LDA predicts that AgAuCu2F12 (space group C2) (remark: doubtful: it includes the strain energy of another functional's geometry) has an energy relative to the composition-weighted average of AgCuF$_{6}$ and AuCuF$_{6}$ in their P312 forms of -8.110 meV/atom.